Calculated properties

HSE06 on r2SCAN geometries gives SiGe (F-43m) with O on 6.25% of the Si sites (1.5×10²¹ cm⁻³) (ordered alloy, periodic array of neutral dopants, at the undoped r2SCAN lattice, site symmetry mm2, no spin-orbit coupling) (remark: not checked against measurements; the host is distorted throughout the cell; another form is close in energy, and other methods may prefer it) an energy shift upon doping of the lowest component of the split valence band maximum of -0.319 eV, a spectral weight of the lowest VBM-derived level of 45 %, a shift caused by doping in the second lowest of the levels split from the top of the valence band of 0.038 eV, a spectral weight of the second-lowest sublevel of the split valence band edge of 28 %, a doping-induced energy shift of the 3rd-lowest sublevel of the split valence band edge of 1.015 eV and a spectral weight of the third-lowest VBM-derived level of 12 %.